Computed values

| Crystal | Symmetry | System | Theory | Theoretical electronic band gap [eV] |
|---|---|---|---|---|
| orthorhombic BiCuTe | Pmn2<sub>1</sub>, no. 31 | - | r²SCAN | 0.00 |
| orthorhombic Mg<sub>5</sub>S<sub>3</sub>SeTe | Imm2, no. 44 | [100], [010] shear strain component = +6.75% | HSE | 2.54 |
| orthorhombic ZnInScSe<sub>3</sub> | Cmcm, no. 63 | +2% equibiaxial strain in (010) | OFR2 | 1.26 |
| monoclinic CdMg<sub>2</sub>N<sub>2</sub> | C2/m, no. 12 | - | r²SCAN | 0.61 |